First-principles data

ZrTi2AlSi (I4/mmm, No. 139)
functional: r²SCAN
largest atomic moment: 0.71 μB
magnetisation: 0.00 T
size of the spin polarisation at Fermi level: 0.0 %
lead of parallel spins over the best other order: -2 meV per magnetic atom

AgMnSnS4 (Imma)
functional: r²SCAN
formation energy: -0.6 eV per atom

CsAgCl2 (I-42d, No. 122)
functional: r²SCAN
formation energy: -1.4 eV per atom

PbSb2O6 (P-31m)
functional: r²SCAN
net magnetic moment: 0.0 μB per atom

Pu4Ru3Hg2 (P-3m1, No. 164)
functional: GGA-PBE
formation energy: -0.1 eV per atom

Li5Ti4F18 (R-3)
functional: r²SCAN
remark: the magnetic order is undecided
net magnetic moment: 0.1 μB per atom

CsBiCoO4 (P63)
functional: r²SCAN+U
net magnetic moment: 0.0 μB per atom

Pb2Lu2O7 (Fd-3m, No. 227)
functional: r²SCAN
volume: 13 Å³ per atom

Y(OH)Se·H2O (Pmm2, No. 25)
functional: r²SCAN+rVV10
computed band gap: 3.2 eV

Mg3Ni2Sb (Fmm2)
functional: GGA-PBE
volume: 17 Å³ per atom

Y6Ni3Zn (R-3, No. 148), spin polarization neglected
functional: r²SCAN+rVV10
computed band gap: 0.0 eV

TiRuSi (P-62m, No. 189)
functional: r²SCAN
formation energy: -0.9 eV per atom

Ca2RuO3Cl (Pc)
functional: r²SCAN+rVV10
formation energy: -2.2 eV per atom

Cs3Cu3Sb2 (R-3m, No. 166)
functional: r²SCAN
density: 4.93 g/cm³
energy above competing phases: 87 meV/atom
cohesive energy: 2.64 eV/atom

Rb6K3Rh2O9 (P-1, No. 2)
functional: r²SCAN
formation energy: -1.2 eV per atom

MnVO3F (Cc, No. 9)
functional: r²SCAN+U
largest atomic moment: 4.01 μB
magnetisation: 0.87 T
lead of parallel spins over the best other order: 5 meV per magnetic atom

CaCoN (P42/mmc, No. 131)
functional: GGA-PBEsol
net magnetic moment: 0.0 μB per atom

FeTiO3(OH) (Pc, No. 7)
functional: r²SCAN+U
volume: 9 Å³ per atom

OsAl2 (I4/mmm, No. 139)
functional: GGA-PBE
formation energy: -0.5 eV per atom

GdAu4Si2 (Cmmm, No. 65)
functional: GGA-PBE
largest atomic moment: 6.93 μB
magnetisation: 0.00 T
size of the spin polarisation at Fermi level: 0.0 %
lead of parallel spins over the best other order: -3 meV per magnetic atom

half-Heusler LiMgAs
functional: r²SCAN
density: 3.01 g/cm³
cohesive energy: 2.95 eV/atom

Ca4LaSb4 (P6322, No. 182)
functional: GGA-PBE
computed band gap: 0.0 eV

Cu3AsSe4 (I-42m)
functional: r²SCAN
formation energy: -0.2 eV per atom
observed: formation enthalpy -157.2 kJ/mol, or -0.2037 eV/atom (298 K, EMF)

Ta2C (tantalum hemicarbide) (Pnnm, No. 58)
functional: GGA-PBE
shear modulus: 142 GPa
Young's modulus: 361 GPa